Simulation summary

compound; symmetry; case; method; calculated electronic band gap [eV]; observed
C12H14Cl2N2O8; P-1; -; mBJ; 4.14; -
lead; Im-3m; uniaxially strained by +0.5% along [001]; DFT-LDA; 0.00; unstrained Pb (phase not stated): band gap 0 eV (a metal, no gap)
LiCdI3; C2/m; -; HSE06+D3; 3.63; -
Bi2Ge3O9; P63/m; +1.5% biaxial strain in the (0001) plane; hybrid DFT (HSE06); 4.54; -
Sn4Se3SC4N4F4; Pm; -; evGW0@r2SCAN; 4.24; -
Na3Li3Zn2NiO6; P31m; -; PBEsol+SOC; 0.00; -
Magnéli phase V8O15; -; uniaxially strained by +0.75% along [010]; r2SCAN+D3(BJ); 0.00; -
HgMg3Se3Te; P3m1; -; hybrid DFT (HSE06); 1.29; -